Crystal	Symmetry	Method	Occupation n_5p per Cs atom	Occupied Cs 5p band center relative to the Fermi level [eV]	Occupation n_4d per Rh atom	Occupied Rh 4d band center relative to the Fermi level [eV]	Occupation n_6d per U atom	Occupation n_5f per U atom
CsRhUSe3	Cmcm	r2SCAN+rVV10	6.0	-9.03	8.1	-2.33	2.8	2.9